At the r2SCAN shifted to the HSE06 gap level, ZnCaOSe (Cmc2<sub>1</sub>) shows a refractive index n<sub>a</sub> at 589 nm of 2.33, a RI at 589 nm (along b) of 2.20 and a n<sub>c</sub>(589 nm) of 2.19.
At the r2SCAN+rVV10 shifted to the HSE06 gap level, C<sub>28</sub>H<sub>22</sub>Cd<sub>3</sub>O<sub>20</sub>P<sub>4</sub> (P-1) shows an index of refraction at 589 nm along a principal axis tilted 22° from b of 1.63, a refractive index at 589 nm nearly normal to the bc plane of 1.83 and a n at 589 nm along the indicatrix axis 24° from the crystallographic c axis of 1.97.